ordered Mg0.5Cd0.5Se (P3m1, #156) by r2SCAN and r2SCAN+rVV10 -> highest longitudinal-optic (LO) polar mode frequency 317 cm^-1
Ag2 Hg1 S2 Se2 Si1 (C2, #5) by DFT (r2SCAN) -> highest longitudinal-optic (LO) polar mode frequency 524 cm^-1